Q: What does r²SCAN give for ZrAgInSn [Pmmm]?
A: The absorption of a small sphere in water (400 to 700 nm) is 14 μm²/μm³ and the absorption of a small sphere in water (700 to 1350 nm) is 6.1 μm²/μm³.

Q: What does r2SCAN+rVV10 give for Ta2PdSe4S2 [C2/m]?
A: The absorption of a small sphere in water (400 to 700 nm) is 9.5 μm²/μm³ and the absorption of a small sphere in water (700 to 1350 nm) is 4.6 μm²/μm³.

Q: What does r²SCAN give for RuIrPdPt [P4mm, No. 99]?
A: The absorption of a small sphere in water (400 to 700 nm) is 7.6 μm²/μm³ and the absorption of a small sphere in water (700 to 1350 nm) is 1.5 μm²/μm³.

Q: What does r²SCAN give for Ca2Pd3ZnGa4 [P-4m2, No. 115]?
A: The absorption of a small sphere in water (400 to 700 nm) is 32 μm²/μm³ and the absorption of a small sphere in water (700 to 1350 nm) is 3.1 μm²/μm³.